First-principles data

Formula	Space group	Case	Method	Density of states within about 0.4 eV of the Fermi level [states/eV per atom]
C1 Hf1 N3 Zr3	Pm-3m, cubic	neutral N vacancy, supercell size: 32 atoms	r2SCAN+rVV10	0.301
Ba3 La1 O4	P-1, triclinic	Cl replacing O (next to 4 Ba and 2 La), 1 out of 16	PBEsol	0.270